With PBE+D3, we obtain for K1 S8 Sb5 (#7) an atomic volume of 24.9 A^3/atom.